Calculated properties

the aqueous conversion of [Ce(C2O4)(H2O)7]⁺ (capped square antiprismatic, doublet, ligand bound by 2 carboxyl O) to [Ce(C2O4)(H2O)6]⁺ (dodecahedral, doublet, ligand bound by 2 carboxyl O) (balanced by liquid water; ligand, in any protonation state: oxalate) was studied in r2SCAN-D4/SMD//B3LYP-D4 with no outer waters (remark: not checked against measurements; Ce's f orbital was held fixed, which can move it by several kJ/mol), where its standard Gibbs energy change (ΔG°, 25 °C) equals 3.6 kJ mol⁻¹.

Decohesion at a (100) layer of tantalum atoms substituting for copper in Cu (space group Fm-3m, no. 225) (3.92 Ta atoms/nm² (1 per 4 primitive surface cells), charge-neutral supercell, cleaved between atomic layers 1.79 Å apart) was studied in PBEsol on rescaled r2SCAN geometries (remark: not checked against measurements), where its rigid ΔW_sep per Ta atom (doped minus pure crystal) equals 0.69 eV, its critical stress σc for rigid cleavage, estimated at the r²SCAN peak-stress opening equals 26.8 GPa and its relative change in maximum cleavage stress with respect to the pristine crystal, estimated at the separation where the r²SCAN traction peaks equals 7.6 %.

Within PBEsol ΔSCF on r2SCAN+rVV10 geometries, a Cl atom (bonded to Nb, and to Ir of the surface; one of 2 alike) of intact adsorbed NbCl5 on Ir(111) with a quarter monolayer of O adsorbed at fcc hollows in a (2×2) pattern (adsorbed at an areal density of 0.98/nm²) (remark: its lab check passed, but had no case like this; partly dissociated, with a bond stretched by over 18%; at best metastable, as a reacted form is lower; a bond of the surface opens) is found to have a Cl 2p3/2 core-level binding energy (CLBE, Fermi-level reference, aligned to one measured peak) of 197.90 eV.

Within harmonic transition-state theory on optB88-vdW//rev-vdW-DF2, the reaction CH3OH* → CH3O* + H* on Mo(321) precovered with 3.0 (CH3)3CN per nm² (1.67 nm² cell) (remark: the same calculation in rev-vdW-DF2 missed its lab check on clean surfaces' barriers; the layer has a lower arrangement that the search missed; the search may have missed a lower arrangement of the layer) is found to have a decadic logarithm of the forward rate coefficient in s⁻¹ at 200 °C of 11.3, a decadic logarithm of the forward rate coefficient in s⁻¹ at 300 °C of 11.6, a decadic logarithm of the forward rate coefficient in s⁻¹ at 400 °C of 11.9 and a log10(k_rev/s⁻¹) at 300 °C, per site at unit coverages of -5.0.

The point defect C_O in rock-salt MgO (total magnetic moment 0 μB for q = +4 and 1 μB for q = +3) was studied in DD-r2SCAN (remark: it has rearranged away from the named sites; one charge is never the lowest (negative U); an unsure charge correction; such values missed their lab check), where its emission bandwidth at 0 K for hole capture by a center of charge +3 equals 0.60 eV.

Within CCSD(T)//ωB97X-D3(BJ), the ionizing collision of an electron with a free HfCl4(CO) molecule producing HfCl3(CO) + Cl⁺ + 2e (remark: not checked against measurements) is found to have a reaction threshold energy from thermochemistry at 0 K of 17.68 eV.

A freestanding 0.57-nm-thick (001)-oriented thin film of TaP (space group I41md, no. 109) (non-symmetric slab, 4 layers of atoms, tantalum-terminated upper face decorated with ordered hydrogen adatoms at an areal density of 9 nm⁻²) was studied in r2SCAN meta-GGA (remark: not checked against measurements; the relaxation wasn't fully converged; magnetic here, unlike the bulk, perhaps spuriously), where its E_ads per H atom (vs. ½ H2, negative = exothermic, ZPE excluded) equals -1.06 eV.

Within DD-PBE0 on HSE06 geometries, Al on Zr's site next to Ga on Hf's site in HfZrO4 (space group Pc) (polar orthorhombic phase, Hf and Zr in alternate (001) planes, charge -1, spin 1/2, about C1 symmetry, nucleus: Al with 6 O at 1.92 to 2.00 Å, part of the defect, 1.95 Å from the atom with the most spin) (remark: this charge is never the stable one; the isotropic part lacks core polarization) is found to have an isotropic ²⁷Al HFCC of -24.1 MHz and a ²⁷Al dipolar hyperfine coupling b (A∥ = a_iso + 2b) of 1.03 MHz.

Within r2SCAN meta-GGA, Ge_Ta-v_Ta in alpha-Ta (most stable configuration on the diffusion path) (remark: the same calculation in PBEsol missed its lab check) is found to have a relaxation volume ΔV_rel of -11.8 Å3.

SrF2 (space group Fm-3m, no. 225) (CaF2-type, under uniaxial tensile stress along [100]) was studied in r2SCAN meta-GGA, where its true stress in tension at 1% strain equals 1.01 GPa, its true stress in tension at 2.5% strain equals 2.51 GPa, its true stress in tension at 5% strain equals 5.01 GPa, its true stress in tension at 7.5% strain equals 7.53 GPa, its true stress in tension at 10% strain equals 10.0 GPa and its true stress in tension at 12.5% strain equals 12.6 GPa.

The band of the rock of CH3 bonded to Si (mixed with the antisymmetric Si-C stretch of CH3 bonded to Si; the 2nd highest in wavenumber of 3 such; 2 modes per cell) at the reacting site before the step O-SiMe3* + ZrCl4 → O-ZrCl3* + SiMe3Cl (earlier: SiMe3(NMe2) binds at O-H and loses NMe2 as HNMe2) on hydroxylated (101) face of α-cristobalite SiO2 with 4.9 OH nm⁻² present as single silanols (supercell cross-section 1.6 nm²) was studied in rev-vdW-DF2 (remark: such values missed their lab check in r2SCAN+rVV10), where its mean harmonic wavenumber weighted by IR intensity equals 748 1/cm.

Sr on Hf's site next to Sr on Hf's site in HfO2 (space group Pca21) (in its lowest form at each charge) was studied in r2SCAN meta-GGA (remark: not checked against measurements), where its ε(-/2-) − Ev equals 0.48 eV, its pressure coefficient of the energy separation from the VBM up to the (-1/-2) level equals 10 meV/GPa and its ∂(E_CBM − ε(-1/-2))/∂P equals 1 meV/GPa.